Calculations on the reaction Hf(MeCp)2Me(OMe) → Hf(MeCp)2(OMe)* + Me* (Hf(MeCp)2Me(OMe) = methoxo(methyl)bis(methylcyclopentadienyl)hafnium) at a full inhibitor layer of aniline (bound by aniline → C6H6N* + ½ H2; 2.7 per nm²), less one molecule per cell, on clean (110) surface of tungsten (1.48 nm² supercell) with rev-vdW-DF2//r2SCAN+rVV10 (remark: not checked against measurements; a lower path may exist; an unconfirmed saddle) yield a TS energy relative to separated reactants of -0.02 eV, an activation energy from the adsorbed state of 0.99 eV and a shift of the transition-state energy by the inhibitor, inhibited less uninhibited surface, each at its best site of 2.52 eV. Calculations on the reaction O-H* + TiI4 → O-TiI3* + HI at a full inhibitor layer of (dimethylamino)trimethylsilane (bound by SiMe3(NMe2) + H* → SiC3H9* + C2H7N; 2.8 per nm²) on a-SiO2 with an OH site density of 4.1 sites/nm² (1.45 nm² supercell) with optB88-vdW//r2SCAN+rVV10 (remark: not checked against measurements; one patch of a glass that a learned potential made; the slab has a lower form) yield a TS energy relative to separated reactants of 1.83 eV, an activation energy from the adsorbed state of 2.47 eV, a shift of the transition-state energy by the inhibitor, inhibited less uninhibited surface, each at its best site of 2.34 eV, an adsorbed-product state energy with respect to the isolated reactants of 1.30 eV and a net reaction energy with reactants and products at infinite separation of 1.32 eV. Calculations on the reaction O-H* + Ru(EtCp)2 → O-Ru(EtCp)* + EtCpH (Ru(EtCp)2 = bis(ethylcyclopentadienyl)ruthenium) at a full inhibitor layer of 3-hexyne (bound by hexyne + H* → C6H11*; 2.7 per nm²), less one molecule per cell, on amorphous MoO3 with 4.1 OH per nm² (a model of molybdenum's native oxide) (1.46 nm² cell) with optB88-vdW//r2SCAN+rVV10 (remark: not checked against measurements; an unconfirmed saddle; one patch of a glass that a learned potential made) yield a TS energy relative to separated reactants of 0.79 eV, an activation energy from the adsorbed state of 1.88 eV and a shift of the transition-state energy by the inhibitor, inhibited less uninhibited surface, each at its best site of 1.15 eV. With rev-vdW-DF2//r2SCAN+rVV10, we obtain for the reaction Hf(NMe2)4 → Hf(NMe2)3* + NMe2* (Hf(NMe2)4 = tetrakis(dimethylamido)hafnium) at a full inhibitor layer of benzenethiol (bound by PhSH → C6H5S* + ½ H2; 1.9 per nm²) on bare Ru(0001) (1.57 nm² cell) (remark: not checked against measurements; an unconfirmed saddle; the inhibitors move aside, over an unknown barrier) a TS energy relative to separated reactants of 1.23 eV, an activation energy from the adsorbed state of 1.95 eV and a shift of the transition-state energy by the inhibitor, inhibited less uninhibited surface, each at its best site of 3.79 eV. With optB88-vdW//r2SCAN+rVV10, we obtain for the reaction Co(CO)3(NO) → Co(CO)3* + NO* at a full inhibitor layer of aniline (bound by aniline → C6H6N* + ½ H2; 5.4 per nm²) on clean (111) surface of copper (1.48 nm² supercell) (remark: not checked against measurements; a structure isn't fully relaxed; a surface atom is drawn up, over an unknown barrier; from a constrained structure, not a true saddle) a TS energy relative to separated reactants of 5.07 eV, an activation energy from the adsorbed state of 5.45 eV and a shift of the transition-state energy by the inhibitor, inhibited less uninhibited surface, each at its best site of 5.30 eV. With rev-vdW-DF2//r2SCAN+rVV10, we obtain for the reaction [C4H7O2]* + Mo(CO)6 → [C4H7O2]Mo(CO)5* + CO at a full inhibitor layer of butanoic acid (bound by nPrCOOH → C4H7O2* + ½ H2; 5.6 per nm²) on TiN(100) (clean surface) (1.78 nm² supercell) (remark: not checked against measurements; from a constrained structure, not a true saddle) a TS energy relative to separated reactants of 6.05 eV and an activation energy from the adsorbed state of 6.42 eV. Calculations on the reaction O-H* + HfCpCl3 → O-Hf(C5H5)Cl2* + HCl (HfCpCl3 = trichloro(cyclopentadienyl)hafnium) at a full inhibitor layer of aniline (bound by aniline + OH* → C6H6N* + H2O; 4.2 per nm²) on amorphous HfO2 with 6.7 OH per nm² (1.19 nm² cell) with ωB97M-V//r2SCAN+rVV10 (remark: not checked against measurements; a higher saddle may lie on the way; from a constrained structure, not a true saddle; one patch of a glass that a learned potential made; the products lie above the transition state) yield a TS energy relative to separated reactants of 1.65 eV and a shift of the transition-state energy by the inhibitor, inhibited less uninhibited surface, each at its best site of 2.81 eV. Calculations on the reaction MoCl5 → MoCl4* + Cl* at a full inhibitor layer of butyltrihydroxysilane (bound by Si(nBu)(OH)3 → SiC4H11O3* + ½ H2; 5.2 per nm²), less one molecule per cell, on clean (110) surface of molybdenum (1.54 nm² supercell) with optB88-vdW//r2SCAN+rVV10 (remark: not checked against measurements; the reference layer relaxed to a lower form; the top is only an upper limit; the top may be a constrained point on the way into the layer) yield a TS energy relative to separated reactants of -0.21 eV.